optB86b-vdW run on CaSeO₄ [Cmce] (remark: doubtful: it includes the strain energy of another functional's geometry) finished: formation energy from the elements = -1.80 eV per atom [experiment: CaSeO4 (phase not stated): formation enthalpy -265.25 kcal/mol (298 K)]
r²SCAN run on AgCd₂GaS₄ [I4̄2m] finished: formation energy from the elements = -0.74 eV per atom
r²SCAN run on Fe₅Si [P4/mmm] finished: formation energy from the elements = -0.10 eV per atom
PBEsol run on MgYIr₄ [F4̄3m] finished: formation energy from the elements = -0.50 eV per atom
r²SCAN run on lithium azide (LiN₃) finished: formation energy from the elements = -0.16 eV per atom [experiment: formation enthalpy 0.028 eV/atom (298 K)]
r²SCAN run on KRbPt₂F₁₂ [R3̄m] finished: formation energy from the elements = -1.90 eV per atom
HSE06 run on Au2SnSb [R-3m] (remark: doubtful: it includes the strain energy of another functional's geometry) finished: formation energy from the elements = -0.02 eV per atom
LDA run on InGaAl₂S₄Se₂ [Cm] (remark: doubtful: it includes the strain energy of another functional's geometry) finished: formation energy from the elements = -0.82 eV per atom